wurtzite GaN (P63mc), Al on Ga's site next to a vacancy of Ga, charge -1, spin 1, about C1 symmetry, nucleus: Ga with 4 N at 1.92 to 1.96 Å, 1.92 Å from the atom with the most spin, the 2nd highest in isotropic coupling's size of 3 such by DD-PBE0 on HSE06 geometries => quadrupole coupling eQVzz/h of ⁶⁹Ga 11.3 MHz, net spin on the atom (in its Voronoi cell) -0.004 electrons